Calculated properties

* fluorinated (0001)-oriented alpha-phase Al2O3, fluorine areal density 15.3×10¹⁴ cm⁻², reaction Al* + 3 F* + SiH4(g) → Al vacancy + AlHF2(g) + SiH3F(g) at a top Al atom (originally bonded to 3 O and 3 F), 1.37 nm² supercell: RPBE//r²SCAN+rVV10 (remark: r2SCAN+rVV10 missed its lab check on which materials etch) overall reaction energy per atom removed 2.90 eV
* the reaction CH3N* → CH2N* + H* on Ru(10-15): harmonic transition-state theory on optB88-vdW//rev-vdW-DF2 (remark: the same calculation in rev-vdW-DF2 missed its lab check on barriers) log10 of the forward rate constant in s⁻¹ (200 °C) 6.8, log10 of the forward rate constant in s⁻¹ (300 °C) 7.8, log10 of the forward rate constant in s⁻¹ (400 °C) 8.5, log10 of the backward rate constant in s⁻¹ (300 °C, per site at unit coverages) 5.4
* Si, V_Si-S_Si complex, charge -1, spin 1/2, about Cs symmetry, nucleus: Si with 4 Si at 2.36 to 2.38 Å, 6.24 Å from the atom with the most spin, mean of 2 alike: r²SCAN on HSE06 geometries (remark: sensitive to the k-mesh) net spin on the atom (in its Voronoi cell) 0.016 electrons
* non-crystalline InGaZnO4, Zn atom (bonded to 3 O; to 4 O without the defect; 2.16 Å from the defect) at an O vacancy holding one H (charge -1; as H on metal; the missing O was bonded to 1 In, 1 Ga and 1 Zn; nearest metals Ga at 1.4 Å, In at 1.7 Å, Zn at 2.2 Å, Zn at 3.3 Å and In at 3.5 Å): HSE06 on r²SCAN geometries (remark: such values missed their lab check; a learned potential made the glass; metals trap two of the electrons, and in HSE06 such forms are almost never as stable as charge +1) quadrupole coupling C_Q of ⁶⁷Zn 51.0 MHz
* cyclo[CH2CH2CHCHCH]* on Mo(111): RPBE//rev-vdW-DF2 (remark: the same calculation in rev-vdW-DF2 missed its lab check) formation energy (against CH4(g) and H2(g)) 5.31 eV
* amorphous HfO2 with 6.7×10¹⁴ OH/cm², reaction O-[C4H12NSi]* + HfCp(OMe)3 → O-Hf(C5H5)(OMe)2* + [C4H12NSi]OMe (HfCp(OMe)3 = (cyclopentadienyl)trimethoxohafnium) at a full inhibitor layer of bis(dimethylamino)dimethylsilane (bound by SiMe2(NMe2)2 + H* → SiC4H12N* + C2H7N; 1.7 per nm²), surface cell area 1.19 nm²: ωB97M-V//r²SCAN+rVV10 (remark: not checked against measurements; one patch of a glass that a learned potential made) reaction energy (from the separated reactants to the adsorbed products) -0.26 eV, reaction energy (from the separated reactants to the separated products) 0.05 eV
* dissociative ionization of gas-phase CoF2 by electron impact to give CoF⁺ + F + 2e⁻: B2GP-PLYP-D3(BJ)//ωB97X-D3(BJ) (remark: not checked against measurements) thermochemical threshold energy at 0 K 13.98 eV
* glassy SiO2, one triplet O2 molecule: r²SCAN+rVV10 (remark: a learned potential made the glass; the search can miss sites where the gas takes an electron or reacts) barrier to permeation (highest point of the easiest path through the glass, relative to the free gas, median over 5 cells) 0.45 eV, barrier to permeation with zero-point energy (highest point of the easiest path through the glass, relative to the free gas, median over 5 cells) 0.50 eV, barrier to diffusion (highest point of the easiest path through the glass, relative to the lowest site, median over 5 cells) 0.75 eV, barrier to diffusion with zero-point energy (highest point of the easiest path through the glass, relative to the lowest site, median over 5 cells) 0.78 eV
* bare copper(111), reaction [C12H28NSi]* + Hf(NMe2)4 → NMe2* + [C12H28NSi]Hf(NMe2)3* (Hf(NMe2)4 = tetrakis(dimethylamido)hafnium) at a full inhibitor layer of (dimethylamino)dimethyl(octyl)silane (bound by SiMe2(nOct)(NMe2) → SiC12H28N* + ½ H2; 1.3 per nm²), surface cell area 1.48 nm²: r²SCAN+rVV10 (remark: an unconfirmed saddle) Bader charge of the reacting Cu atom at the transition state 0.14 e, Bader charge of the reacting Hf atom at the transition state 2.42 e
* the gas-phase abstraction RhCl(CO)2 + SiCl3 → Rh(CO)2 + SiCl4: transition-state theory with Eckart tunneling on PW6B95-D3(BJ)//ωB97X-D3(BJ) (remark: not checked against measurements; in ωB97M-V at 300 °C it's limited by collisions, so only an upper bound; part of the path wasn't followed, so the barrier may be higher; overstated, as the saddle lies below the reactants) log10 of the rate constant in cm³ molecule⁻¹ s⁻¹ (100 °C, high-pressure limit) -9.6, log10 of the rate constant in cm³ molecule⁻¹ s⁻¹ (200 °C, high-pressure limit) -9.6, log10 of the rate constant in cm³ molecule⁻¹ s⁻¹ (300 °C, high-pressure limit) -9.5, log10 of the rate constant in cm³ molecule⁻¹ s⁻¹ (400 °C, high-pressure limit) -9.5
* In-Ga-O in the amorphous phase (In:Ga at. ratio 1:5), In atom (neighbours O at 2.00, 2.08, 2.08, 2.09 and 2.64 Å; nearest metal Ga at 3.10 Å; 6.16 Å from the defect) at an O vacancy (charge +1; the missing O was bonded to 3 Ga; nearest metals Ga at 1.7 Å, Ga at 2.7 Å, Ga at 2.7 Å, Ga at 3.2 Å and Ga at 3.3 Å): HSE06 on r²SCAN geometries (remark: not checked against measurements; a learned potential made the glass; this method's Ga and In couplings were 30 to 70% too small in two measured radicals; the isotropic part lacks core polarization; this form is never the stable one in HSE06) isotropic ¹¹⁵In hyperfine coupling 23.6 MHz, principal ¹¹⁵In hyperfine value (smallest in size) 23.3 MHz, principal ¹¹⁵In hyperfine value (middle in size) 23.6 MHz, principal ¹¹⁵In hyperfine value (largest in size) 23.8 MHz
* gas-phase ion-pair formation e⁻ + InMe2(OtBu) → InMe(OtBu)⁺ + CH3⁻ + e⁻: ωB97M-V//ωB97X-D3(BJ) (remark: not checked against measurements) thermochemical threshold energy at 0 K 8.91 eV
* TiC in Fm-3m, Ni migration by the interstitial mechanism: optB86b-vdW on r²SCAN geometries (remark: not checked against measurements) migration barrier (in all three dimensions) 1.42 eV, solution energy at the highest saddle (against bulk Ni) 6.46 eV
* the reaction Ta(N(CH3)2)(NH3)* → Ta(N(CH3)2)(NH2)* + H* on N-terminated ε-TaN(10-11): r²SCAN+rVV10//rev-vdW-DF2 (remark: this method puts whole depositions too far uphill) reaction energy (each species adsorbed separately) -1.55 eV
* Al3Ni2 in #164, O hopping between interstitial positions: DFT (r2SCAN) (remark: not checked against measurements; a lower path may have been missed; reaching this path from the most stable site may cost more) migration barrier for diffusion in three dimensions (without zero-point energy) 3.35 eV, migration barrier for diffusion in three dimensions (with zero-point energy) 3.36 eV
* beta-Si3N4, P_Si-O_N complex, charge -1, spin 1/2, on the N site with 3 Si at a mean 1.73 Å, about C1 symmetry, nucleus: Si with 4 N at 1.72 to 1.74 Å, 2.58 Å from the atom with the most spin: r²SCAN on HSE06 geometries (remark: this charge is never the stable one; the isotropic part lacks core polarization) isotropic ²⁹Si hyperfine coupling a -8.36 MHz, axial ²⁹Si hyperfine coupling b (A∥ = a + 2b) -2.27 MHz